gaseous TaHCl, name: chlorohydridotantalum by binary-encounter-Bethe (BEB) theory on G0W0 levels//ωB97X-D3(BJ) (remark: not checked against measurements; a ground state's spin is unsure) → total electron-impact ionization cross section at 50 eV 10.1 Å², total electron-impact ionization cross section at 70 eV 10.2 Å², total electron-impact ionization cross section at 100 eV 9.54 Å², total electron-impact ionization cross section at 200 eV 7.21 Å², total electron-impact ionization cross section at 500 eV 4.09 Å², total electron-impact ionization cross section at 1000 eV 2.45 Å²
reaction Al(Me-amd)Cl* → AlCl* + Me-amd* on Al-terminated NiAl(100), Me-amd: N,N'-dimethylacetamidinate by harmonic transition-state theory on RPBE//rev-vdW-DF2 (remark: a lower minimum than the products' lies just after the saddle) → log10 of the backward rate constant in s⁻¹ (300 °C, per site at unit coverages) 5.8
P-for-Si substitution at the B20 CoSi(001)‖TaN(0001) (WC type, Ta-terminated) coincidence interface, Si-site substitutional solute 1.3 Å off the interface plane, 1 solute per 1.54 nm², 8:21 surface-cell ratio, 0° in-plane rotation, TaN under -0.5% and -1.5% strain by r2SCAN meta-GGA (remark: not checked against measurements; an idealized interface, with no sites tried inside the TaN; r2SCAN probably overstates its magnetism; the host has moments that may be an artifact; the interface was relaxed in a higher electronic state) → segregation energy from a substitutional site in bulk CoSi (negative if bound) -0.96 eV
reaction AlH(Me-amd)* → Al(Me-amd)* + H* on Cu(111), Me-amd: N,N'-dimethylacetamidinate by harmonic transition-state theory on r2SCAN+rVV10//rev-vdW-DF2 (remark: the same calculation in rev-vdW-DF2 missed its lab check on barriers) → log10 of the forward rate constant in s⁻¹ (200 °C) 12.7, log10 of the forward rate constant in s⁻¹ (300 °C) 12.9, log10 of the forward rate constant in s⁻¹ (400 °C) 13.0, log10 of the backward rate constant in s⁻¹ (300 °C, per site at unit coverages) 11.8